compound, symmetry, system, functional, remark, smallest-magnitude principal value of the ¹⁸¹Ta hyperfine coupling tensor [MHz], ¹⁸¹Ta principal hyperfine constant of second-largest magnitude [MHz], tantalum-181 principal hyperfine parameter of greatest magnitude [MHz]
monoclinic ZrO2, P21/c, "N on O's site next to Ta on Zr's site, charge +1, spin 1/2, on the O site with 3 Zr at a mean 2.09 Å, about C1 symmetry, nucleus: Ta with 6 O at 1.93 to 2.20 Å and 1 N at 2.03 Å, part of the defect, 2.03 Å from the atom with the most spin", HSE06, transition-metal guests' couplings missed their lab check; this charge is never the stable one; the PAW potential made test molecules' isotropic parts too large; the isotropic part lacks core polarization; in a test radical the isotropic part was over 25% off the all-electron value, -67.0, -70.9, -79.1
orthorhombic hafnia, Pca21, "Ta-for-Hf substitution (Ta_Hf), charge -2, spin 1/2, about C1 symmetry, nucleus: Ta with 6 O at 2.06 to 2.37 Å, part of the defect and with the most spin", HSE06, "transition-metal guests' couplings missed their lab check; this charge is never the stable one; much of the isotropic part may be the PAW potential's error; the PAW potential made test molecules' isotropic parts too large; the electron may be partly the host's own; the orbital term is left out, and may be large; the isotropic part lacks core polarization; in a test radical the isotropic part was over 25% off the all-electron value", -126, -232, -299